DFT results

Ti in P63/mmc, interstitial sulfur, most stable position, S coordination: 6 Ti; r2SCAN; Bader charge on S -1.84 e; QTAIM atomic basin volume of S 18.7 Å3
SiO2(101) (α-cristobalite, single SiOH: 4.9 nm⁻²), S atom (in C2H6OSSb; bonded to H and Sb) of the adsorbed product of the step O-Sb(OEt)2* + H2S → O-Sb(OEt)(SH)* + EtOH (earlier: Sb(OEt)3 binds at O-H and loses OEt as EtOH), θ = 0.61 nm⁻²; r²SCAN on r²SCAN+rVV10 geometries (remark: the product may have lower forms; less sure, as electrons probably drifted into a level that the hole pulls down); QTAIM charge of S in the presence of the core hole, including the hole's charge -0.22 e; Bader electrons gained by the adsorbate upon core-hole creation (overestimates the charge transfer) 0.13
Ta2N in P-31m, interstitial sulfur, alternative local-minimum site for S (6 Ta, 1 N neighbours, host N displaced off lattice), 2.07 Å from the nearest ideal Ta position; r2SCAN; Bader charge on S -1.54 e; QTAIM atomic basin volume of S 14.6 Å3